{"compound": "the gas-phase silylation WCl5 + SiHCl3 → W(SiCl3)Cl4 + HCl", "method": "ωB97X-D3(BJ)", "length of the new tungsten–silicon bond in the first reaction product [Å]": 2.49, "BO_Mayer(W–Si) of the new bond in product 1": 0.86, "charge on W in the first product from Hirshfeld population analysis [e]": 0.36, "r_H–Cl (new bond in product 2) [Å]": 1.28, "Mayer bond order (MBO) of the newly formed H–Cl bond in the second product": 0.99}
{"compound": "gaseous W(SiMe3)F5⁻", "system": "doublet, anion of: pentafluoro(trimethylsilyl)tungsten", "method": "ωB97X-D3(BJ)", "tungsten–silicon distance [Å]": 2.548, "shortest W–F bond length (central atom to ligand) [Å]": 1.866, "longest W–F distance from the central atom to a ligand [Å]": 1.955, "minimum F-W-F angle [deg]": 79, "max. bond angle F-W-F [deg]": 170, "min ∠F-W-Si [deg]": 74}
{"compound": "gaseous W(SiMe3)F5⁺", "system": "doublet, rearranged, cation of: pentafluoro(trimethylsilyl)tungsten", "method": "ωB97X-D3(BJ)", "tungsten–silicon distance [Å]": 3.653, "minimum interatomic separation between W and F [Å]": 1.802}
{"compound": "silyl-transfer reaction WBr5 + Si2H6 → W(SiH3)Br4 + SiH3Br in the gas phase", "method": "ωB97X-D3(BJ)", "length of the new tungsten–silicon bond in the first reaction product [Å]": 2.55, "BO_Mayer(W–Si) of the new bond in product 1": 0.93, "charge on W in the first product from Hirshfeld population analysis [e]": 0.31, "r_Si–Br (new bond in product 2) [Å]": 2.21, "Mayer bond order (MBO) of the newly formed Si–Br bond in the second product": 1.13, "charge on the silicon centre in the second product by Hirshfeld partitioning [e]": 0.31}